MgCoGa2 (Pnma, No. 62)
functional: r2SCAN meta-GGA
total magnetic moment per atom: 0.00 μB per atom

Ir2FeGa (Fm-3m, No. 225)
functional: r2SCAN meta-GGA
total magnetic moment per atom: 1.14 μB per atom

hexagonal potassium lanthanum fluoride (P-6, No. 174)
functional: DFT (PBEsol)
total magnetic moment per atom: 0.00 μB per atom

PaOBr3 (C2/m)
functional: r²SCAN+rVV10
E_f: -2.27 eV/atom

Cs2MgHg2Te4 (Ibam, No. 72)
functional: r2SCAN meta-GGA
E_f: -0.83 eV/atom

(131)-oriented HfNb5C6 surface (C2/m, No. 12)
functional: r2SCAN meta-GGA
vacuum work function: 3.50 eV

Ba3BiO5 (C2/m, No. 12)
functional: r²SCAN+rVV10
bulk modulus K: 82 GPa

Mn3Al3Ge (P4/nmm)
functional: r2SCAN meta-GGA
E_f: -0.27 eV/atom

Al6TeO12 (R-3, No. 148)
functional: r2SCAN meta-GGA
E_f: -2.73 eV/atom

Pt2B (Pnnm)
functional: r2SCAN meta-GGA
elastic shear modulus: 63 GPa
elastic modulus: 175 GPa

ordered InSb0.5P0.5 (I-42d, No. 122)
functional: HSE06 hybrid DFT
computed minimum direct band gap: 0.75 eV
computed E_g^SOC: 0.63 eV

ScNiAl (Pnma, No. 62)
functional: r2SCAN meta-GGA
spin polarization P of the electric current (P < 0 for minority spin): 0.00 %
smallest unscreened plasma frequency for any polarisation direction: 2.78 eV
plasma frequency maximized over polarization directions: 3.89 eV
resistivity–mean free path product: 17.4 10⁻¹⁶ Ω m²
best-axis ρλ product: 14.2 10⁻¹⁶ Ω m²
worst-axis ρλ product: 23.9 10⁻¹⁶ Ω m²

(0001)-oriented Pd3Cu surface (P-3m1, No. 164)
functional: r2SCAN meta-GGA
E_surf: 1.36 J m-2

AlCr2N3 (P-3m1, No. 164)
functional: r²SCAN+rVV10
maximum local moment m_max: 2.31 μB
saturation magnetisation μ_0M_s: 0.00 T
energy by which FM order is favored over the best competing order: -254 meV per magnetic atom

ScWC2 (Pnma, No. 62)
functional: r2SCAN meta-GGA
total magnetic moment per atom: 0.00 μB per atom

(21-31)-oriented Ir4Cu2Ga9 surface (P31m, No. 157)
functional: r2SCAN meta-GGA
E_surf: 1.30 J m-2